Simulation summary

Crystal, Space group, System, Method, Remark, Result
PuBr3, Cmcm, "neutral Br-on-Pu antisite, 24-atom cell", PBEsol+U, -, total magnetic moment per cell 23.79 Bohr magnetons; maximum atom-resolved spin moment 4.777 Bohr magnetons
LuIrAl, P-62m, "(10-10) surface, 12.0 Å film", r2SCAN+SOC, -, computed VBM–CBM gap 0.00 eV
In₂AgMnSeS₃, Cm, -, DFT (r2SCAN), doubtful: it includes the strain energy of another functional's geometry, mixing enthalpy with respect to I4̄2m MnAgIn₂Se₄ and I4̄2m MnAgIn₂S₄ 0.647 meV/atom
intermetallic YScGa, P4/nmm, "(100) slab, 12.7 Å slab", DFT-LDA, -, DOS near E_F (about ±0.2 eV) 1.601 states/eV per atom
MgCuAs, P3m1, "(11-20) surface, 4.1 Å film", HSE03, -, computed smallest valence-to-conduction band gap at the same k-point 1.289 eV
MgHgZnS3, Imm2, "(010) surface, 8.0 Å film", hybrid DFT (HSE06), -, conduction band minimum below the vacuum level 3.84 eV
In₃NAsSb, Imm2, -, DFT (PBEsol), doubtful: it relaxed to a cell whose proportions differ from the given one's by over 8%, DOS near E_F (about ±0.4 eV) 0.247 states/eV per atom
intermetallic ScAuCuGa, F4̄3m, "(110) slab, 6.7 Å slab", EV93, -, DOS near E_F (about ±0.2 eV) 0.509 states/eV per atom
FrSnTe3, P-1, "Bi substituting for Sn, 1 in 6", DFT (r2SCAN), -, lattice parameter a 7.874 Å; unit-cell parameter b 8.226 Å; c-axis length 8.639 Å; average distance from the dopant site to its 4 nearest neighbors 3.017 Å; change in cell volume per atom 0.317 %
Nb₁₀Se₃O, Amm2, -, HSE06+D3(BJ), -, computed VBM–CBM gap 0.00 eV
Pt₂S₂SeTe, Cm, -, r2SCAN+D3(BJ), -, lattice parameter a 12.32 Å; unit-cell parameter b 3.710 Å; c-axis length 12.43 Å
Nb₂Cs₅S₄Cl₉, Immm, "substitutional zirconium on the niobium site (Zr_Nb), on 1 of 4 sublattice sites", PBEsol+DMFT, -, max. long-lived d moment (PM state) 0.750 Bohr magnetons; instantaneous d-shell moment (maximum over sites) 1.664 Bohr magnetons